| compound | space group | functional | density of states within about 0.4 eV of the Fermi level [states/eV per atom] |
|---|---|---|---|
| Sr4NiPt11Ga16 | I4mm | GGA-PBEsol | 0.433 |